DFT results

Q: What does rev-vdW-DF2 give for atomic C adsorbed on Rh(111) precovered with 4.0 I per nm² (1.01 nm² cell)?
A: The shortest C-Rh distance (adsorbate C, surface Rh) is 1.86 angstrom.

Q: What does rev-vdW-DF2 give for adsorbed CH₃N(CH₂)CH₃ on Al/Rh-terminated RhAl(110)?
A: The shortest C-Rh distance (adsorbate C, surface Rh) is 2.17 angstrom, the shortest N-Al distance (adsorbate N, surface Al) is 2.07 angstrom and the longest C-N bond length in the adsorbate is 1.51 angstrom.

Task: estimate the rev-vdW-DF2 result for ring-C6 adsorbed on Si-terminated MnP-type RhSi(011) (axes b < a < c) (ring-C6: a ring of bare carbon atoms).
Answer: shortest C-Rh distance (adsorbate C, surface Rh) 2.05 angstrom, shortest C-Si distance (adsorbate C, surface Si) 1.86 angstrom and longest C–C bond in the adsorbed species 1.47 angstrom